First-principles data

| Formula | Case | Theory | Remark | Eigenvalue of A(²⁹Si) closest to zero [MHz] | ²⁹Si hyperfine parameter A2 (principal values ordered by magnitude) [MHz] | Silicon-29 hyperfine interaction along the principal axis of strongest coupling [MHz] |
|---|---|---|---|---|---|---|
| silicon | defect pair of interstitial Fe and a Ge substitutional, charge +1, spin 3/2, about Cs symmetry, nucleus: Si with 4 Si at 2.33 to 2.39 Å and 1 Fe at 2.47 Å, 2.47 Å from the atom with the most spin | HSE06 hybrid DFT | the isotropic part lacks core polarization | 4.10 | 4.20 | 7.04 |